Calculated properties

At the r2SCAN+rVV10 level, a free-standing (011) film of 8 cation layers cut from antipolar orthorhombic (Pbca) Hf0.5Zr0.5O2 (indexed on a 10.0 × 5.2 × 5.1 Å cell, Hf and Zr in alternate planes, with 6 H2O taken up on each face per 73 Å² cell) (remark: not checked against measurements; some molecules are loosely bound and turn easily; sensitive to the arrangement of H) shows an average bond length of 1-fold cation-coordinated H₂O at the termination with the lower vacuum level of 2.30 Å and an average net Bader charge of H₂O with 1 cation neighbor at the lower-vacuum-level surface of 0.01 e.